DFT results

tetragonal (P42/nmc) ZrO2 with Y on 6.25% of the cation sites, Ge on 3.12% of the cation sites and compensating vacancies on 1.56% of the O sites (stress-free, one quasi-random Zr29Y2GeO63 cell) was studied in LDA (remark: the same calculation in r2SCAN+rVV10 missed its lab check), where its ΔE relative to the polar Pca2_1 phase equals -44.2 meV per formula unit.